First-principles data

compound, case, theory, force pulling the Si back (at 76.47 fs) [eV/Å], force pulling the Si back (at 93.85 fs) [eV/Å], force pulling the Si back (at 112.26 fs) [eV/Å]
"bare Si(100), with buckled dimers (p(2×2))", "recoil ejection of Si from the surface, kick along the outward normal to the Si atom, which has 3 Si-Si bonds to the surface and is outermost, 1.18 nm² cell at 0 K, one trajectory after a recoil of 8.431 eV", r2SCAN molecular dynamics, 0.61, 0.39, 0.21